a learned potential, quasi-harmonic to first order, on a structure that the potential relaxed and DFT didn't run on Co2Ti3Zn [Fd-3m, #227] finished: average linear thermal expansion coefficient at 300 K (machine-learning potential) = 10.3 10⁻⁶/K, mean αL (ML potential, 300–1000 K) = 10.9 10⁻⁶/K, thermodynamic Grüneisen parameter at 300 K computed with a machine-learned interatomic potential = 1.67, thermal pressure coefficient αK_T at 300 K (MLIP) = 4.52 MPa/K, lattice thermal expansion coefficient (1/a)(da/dT) at 300 K with an ML potential = 10.3 10⁻⁶/K, linear thermal expansion coefficient along the b axis at 300 K from a machine-learned potential = 10.3 10⁻⁶/K